Calculated properties

LDA predicts that InGaSSe (space group P-6m2) (remark: doubtful: it includes the strain energy of another functional's geometry) has a formation energy of -0.5 eV/atom.
PBEsol predicts that HfZr2N4 (space group Imma) (remark: doubtful) has a formation energy of -1.7 eV/atom.
rev-vdW-DF2 predicts that a 2D form of GeBi2Te4 (space group R3m) (1L) has a formation energy of -0.1 eV/atom.
PBE predicts that TiVCo2Si2 (space group P2_1/m) (remark: doubtful: it includes the strain energy of another functional's geometry) has a formation energy of -0.6 eV/atom.
r2SCAN predicts that Sn3Si4Ge (space group Cm) has a formation energy of 0.2 eV/atom.
PBE gives HfTiN2O (space group Cc) a formation energy of -2.0 eV/atom.
r2SCAN+rVV10 gives PtPdGeSi (space group Pmn2_1) (remark: doubtful: it includes the strain energy of another functional's geometry) a formation energy of -0.6 eV/atom.
PBEsol gives Ga2AlAsSb2 (space group Imm2) a formation energy of -0.2 eV/atom.
PBE predicts that CdSc2O4 (space group R3m) (remark: doubtful: it includes the strain energy of another functional's geometry) has a formation energy of -2.7 eV/atom.
PET-MAD-S 1.6 (machine-learned potential) predicts that TiPdAlAs (space group Pmn21) has a formation energy of -0.5 eV/atom.
PET-OMat-S (machine-learned potential) predicts that Sn5Si2Ge3 (space group R3m) has a formation energy of 0.1 eV/atom.
SevenNet-0 (machine-learned potential) predicts that BiCuSeO (space group P4/nmm) has a formation energy of -0.7 eV/atom.